Computed values

According to r²SCAN+rVV10, aluminum nitride (11-20) grown on antimony telluride (0001) has a work of interfacial separation of 0.47 J m⁻², a shortest nearest-neighbor distance across the interface of 2.87 Å and an interfacial dipole of 0.45 eV.

At the r²SCAN+rVV10 level, Bi2GeO5(100) grown on hafnium triselenide (001) shows a work of interfacial separation of 0.30 J m⁻², a shortest nearest-neighbor distance across the interface of 3.15 Å and an interfacial dipole of 0.35 eV.

According to r²SCAN+rVV10, Ag(111) on MgAl2O4(001) (spinel structure) (remark: this method failed a lab check: a work of adhesion's change between two substrates) has a work of separation (WoS) of 0.63 J m⁻², a work of adhesion (capped at twice the metal surface energy) of 0.63 J m⁻² and a wetting angle θ of 120 °.

At the r²SCAN+rVV10 level, CuAu3(100) grown on Nb2B3(010) shows a work of interfacial separation of 3.75 J m⁻², a shortest nearest-neighbor distance across the interface of 2.24 Å and a contact potential difference of 0.74 eV.

At the r²SCAN+rVV10 level, zirconium carbide (001) covered by lanthanum(111) shows a work of separation (WoS) of 2.10 J m⁻², a work of adhesion (capped at twice the metal surface energy) of 1.70 J m⁻², a wetting angle θ of 0 ° and an interface spacing of 2.53 Å.

According to r²SCAN+rVV10, SrCaGe(001) grown on rhombohedral alumina(0001) has a work of interfacial separation of 2.03 J m⁻², a shortest nearest-neighbor distance across the interface of 2.35 Å and an interfacial dipole of 1.25 eV.

According to r²SCAN+rVV10, Co2MnSi(110) grown on lithium peroxide (11-20) (remark: this method failed a lab check: work of separation) has a work of interfacial separation of 2.34 J m⁻².

According to r²SCAN+rVV10, barium tritelluride (101) grown on potassium selenide (111) has a work of interfacial separation of 0.32 J m⁻², a shortest nearest-neighbor distance across the interface of 3.24 Å and an interfacial dipole of 1.26 eV.